DFT results

According to GGA-PBEsol, In4P3As (space group Cm) has a longitudinal speed of sound in a polycrystal of 4.588 km/s, a transverse speed of sound in a polycrystal of 2.471 km/s and an elastic Debye temperature of 277.4 K.